Crystal	System	Functional	Remark	Result
the reactant complex of the gas-phase reaction Al(CH3CH(CH3)O)(CH3)2 + SiH3NHSiH3 → Al(CH3CH(CH3)O)(N(SiH3)2)(CH3) + CH4	singlet; second reactant: a molecular model of an imide bridge; surface modeled: silicon nitride	PBE0-D3(BJ)//ωB97X-D3(BJ)	not checked against measurements	enthalpy relative to the separated reactants at 298 K -83.0 kJ/mol
gas-phase electron-impact dissociative ionization e + BCl(PH₃) → BCl⁺ + PH₃ + 2e	-	CCSD(T)//ωB97X-D3(BJ)	not checked against measurements; a ground state's spin is unsure; the neutral has a lower form	0 K thermochemical limit for the reaction 10.00 eV
amorphous InGaZnO4 with 6.9 OH per nm²	reaction O-Ta(NMe2)4* + H2O → O-Ta(NMe2)3(OH)* + HNMe2 (co-reactant's ligand exchange; following O-H* + Ta(NMe2)5 → O-Ta(NMe2)4* + HNMe2; the grafted Ta is bonded to two O of the surface), 1.16 nm² cell	transition-state theory on r²SCAN+rVV10	this method missed its lab check on barriers; a higher saddle may lie on the way; a lower path may exist; one patch of a glass that a learned potential made; the barrier may be largely the molecule's release from another site	log10 of the reaction rate per free site in s⁻¹ from the gas at 1 Torr and 100 °C -4.7; log10 of the reaction rate per free site in s⁻¹ from the gas at 1 Torr and 200 °C -3.5; log10 of the reaction rate per free site in s⁻¹ from the gas at 1 Torr and 300 °C -2.6; log10 of the reaction rate per free site in s⁻¹ from the gas at 1 Torr and 400 °C -2.0; log10 k_ads→TS (k in s⁻¹) at 100 °C -4.7; log10 k_ads→TS (k in s⁻¹) at 200 °C -1.0
single Mo adatom on the Ti(0001) surface	-	r²SCAN+rVV10	this method missed its lab check on barriers; functionals disagree on its spin	surface migration energy by the hopping mechanism, easiest direction 0.053 eV